Computed values

We ran r²SCAN on orthorhombic La₂Ru₃ (space group Fdd2) and found that its intraband plasma frequency is 1.52 eV, its Fermi velocity v_F (rms) is 2.15 ×10⁵ m/s, its product of electrical resistivity ρ and carrier mean free path λ is 50.7 ×10⁻¹⁶ Ω m², its lowest Drude plasma frequency is 1.08 eV, its Drude plasma energy (maximum over directions) is 1.74 eV and its ρ_0λ along the best axis is 40.5 ×10⁻¹⁶ Ω m².
When orthorhombic ScRhGa₂ (space group Cmcm) is calculated with r²SCAN, the Bader partial charge averaged over Sc sites is 1.61 e, the Bader partial charge averaged over Rh sites is -1.35 e and the Bader partial charge averaged over Ga sites is -0.13 e.
When orthorhombic Ac₂MnCrO₆ (space group Cmmm) is calculated with r²SCAN+U, the density of states at the Fermi energy including spin-orbit interaction is 0.04 per eV per atom.
We ran r²SCAN on monoclinic Mg₈Pd₂In (space group C2/m) and found that its real part of the dielectric constant at a wavelength of 633 nm is -26 and its imaginary permittivity ε″ at 633 nm is 15.
When orthorhombic InAl₄Sb₅ (space group Imm2) is calculated with r²SCAN+rVV10, the average electron effective mass is 0.35 mₑ.
When PdS6I2 (space group P-1) is calculated with r²SCAN+rVV10, the heat of formation is -0.1 eV per atom.
We ran r²SCAN+rVV10 on monoclinic C₁₀H₁₄Cu₂I₂N₄Se₂ (space group P2₁/c) and found that its hole effective mass along [001] is 3.6 mₑ and its m*_h,b is 15 mₑ.
We ran r²SCAN+rVV10 on rhombohedral (O₂)PtF₆ (space group R3̄) and found that its SOC-corrected cohesive energy is 2.90 eV per atom.
We ran r²SCAN on tetragonal Y₂Ga₂Sn (space group P4/mbm) and found that its electric field gradient (EFG) V_zz at tin nuclei is -12.6 ×10²¹ V/m² and its Sn-site field-gradient asymmetry parameter is 0.00.
When orthorhombic Zr₂InN (space group Cmcm) is calculated with r²SCAN, the abs(C_Q) for N is 0.167 MHz and the max. NQR freq. (N) is 0.154 MHz.
When monoclinic Sr₂CaRuO₆ (space group P2₁/c) is calculated with r²SCAN, the mean Bader atomic volume of strontium is 16.5 Å³, the mean Bader atomic volume of calcium is 10.9 Å³, the mean Bader atomic volume of ruthenium is 9.2 Å³ and the mean Bader atomic volume of oxygen is 13.9 Å³.
When orthorhombic Cs₂AgCaBr₅ (space group Cmc2₁) is calculated with r²SCAN+rVV10, the average electron effective mass is 0.41 mₑ.
We ran r²SCAN + spin-orbit coupling on triclinic CsGaH₃ (space group P1̄) and found that its spin splitting ΔE_VB is 0.00 meV, its k-linear spin-splitting coefficient of the valence band is 0.00 eV Å, its conduction-band spin splitting Δ_c is 0.00 meV and its conduction-band spin-splitting coefficient α is 0.00 eV Å.
We ran r²SCAN on B2 HfPt and found that its DOS at E_F is 0.71 per eV per atom.
We ran r²SCAN+rVV10 on monoclinic KAg₂CuTe₂ (space group C2/m) and found that its potassium 3p occupation number per atom is 6.0, its barycentre of the filled part of the K 3p band referenced to the valence band edge E_v is -14.81 eV, its silver 4d occupation number per atom is 9.9, its barycentre of the filled part of the Ag 4d band referenced to the valence band edge E_v is -4.79 eV, its copper 3d occupation number per atom is 9.8 and its barycentre of the filled part of the Cu 3d band referenced to the valence band edge E_v is -2.42 eV.
We ran r²SCAN+rVV10 on triclinic C₁₄H₂₂I₂N₂O₄PtS₂ (space group P1̄) and found that its pressure coefficient of the band gap dE_g/dP is -6.4 meV/GPa, its computed volumetric deformation potential of the energy gap is 0.07 eV, its computed direct-gap volume deformation potential a_V is 0.04 eV and its hydrostatic bulk modulus is 11.3 GPa.
We ran r²SCAN on orthorhombic Sr₂Ga₃Ge₄ (space group Cmce) and found that its interband ε_2 at 0.5 eV is 84, its interband ε_2 at 0.75 eV is 54, its interband ε_2 at 1 eV is 42, its interband ε_2 at 1.25 eV is 38, its interband ε_2 at 1.5 eV is 38 and its interband ε_2 at 2 eV is 26.
We ran r²SCAN+U on monoclinic Ba₂Gd₂Co₄O₁₁ (space group P2/m) and found that its volume scaling exponent of the magnetic moment is 0.10 and its hydrostatic bulk modulus is 148 GPa.
When monoclinic Cr₃PdP₄ (space group Pm) is calculated with r²SCAN, the Bader partial charge averaged over Cr sites is 0.99 e, the Bader partial charge averaged over Pd sites is -0.05 e and the Bader partial charge averaged over P sites is -0.73 e.
When triclinic CoInF₆ (space group P1̄) is calculated with r²SCAN+U, the electron effective mass m_e* (2° off the b-axis) is 24 mₑ.
When Fe2Ni5Al (space group I4/mmm) is calculated with r²SCAN, the DOS at E_F is 0.60 per eV per atom.
When monoclinic Co₂Ni (space group C2/m) is calculated with r²SCAN, the electric field gradient (EFG) V_zz at nickel nuclei is 0.18 ×10²¹ V/m², the Ni-site field-gradient asymmetry parameter is 0.02, the abs(C_Q) for Ni is 0.692 MHz and the max. NQR freq. (Ni) is 0.346 MHz.
When CsZnCmS3 (space group Cmcm) is calculated with r²SCAN+rVV10, the magnitude of the Cm spin magnetic moment with spin-orbit coupling is 6.49 μ_B.
When orthorhombic TlCuZrTe₂S (space group Cmcm) is calculated with r²SCAN+rVV10, the DOS at E_F is 0.015 per eV per atom.
We ran r²SCAN on monoclinic Y₂Mn₄Zn₃C₃ (space group C2/c) and found that its Mn–C nearest-neighbor distance is 1.96 angstrom, its Y–C nearest-neighbor distance is 2.41 angstrom and its shortest Zn–Zn distance is 2.68 angstrom.
When monoclinic Ca₃Cu₄Ga₂ (space group C2/m) is calculated with r²SCAN, the electric field gradient (EFG) V_zz at gallium nuclei is 6.51 ×10²¹ V/m², the Ga-site field-gradient asymmetry parameter is 0.30, the abs(C_Q) for Ga is 26.9 MHz and the max. NQR freq. (Ga) is 13.7 MHz.
We ran r²SCAN on tetragonal CaAl₃Si (space group I4mm) and found that its interband ε_2 at 3 eV is 26 and its interband ε_2 at 5 eV is 5.2.
We ran r²SCAN+rVV10 on orthorhombic SrLaCuSeS₂ (space group Cmcm) and found that its hull distance is 46 meV atom⁻¹, its cohesion energy is 5.10 eV per atom and its ρ is 4.84 g/cm³.
We ran r²SCAN on triclinic Ba₂Cu₃MgF₁₄ (space group P1̄) and found that its B/G is 2.57, its speed of longitudinal sound waves is 4.59 km/s, its transverse acoustic velocity is 2.32 km/s, its mean sound speed is 2.60 km/s, its Debye temperature (Θ_D) is 333 K and its minimum lattice thermal conductivity is 0.95 W/(m·K).
When Na10Se4S (space group I4/m) is calculated with r²SCAN+rVV10, the effective mass of holes in the a–b plane is 3.0 mₑ and the hole effective mass along [001] is 2.8 mₑ.
When orthorhombic KYb₂F₇ (space group Cmmm) is calculated with r²SCAN (remark: One compound that might be among its lowest competing phases, KYbF4 (space group P3_2, with 108 atoms in its primitive cell), went uncalculated, so the energy above the hull may be too low), the hull distance is 41 meV atom⁻¹.
We ran r²SCAN+rVV10 on monoclinic C₄H₅N₃O₄S (space group P2₁/c) and found that its electron effective mass m_e* along the a direction is 1.7 mₑ and its electron effective mass perpendicular to the ab plane is 41 mₑ.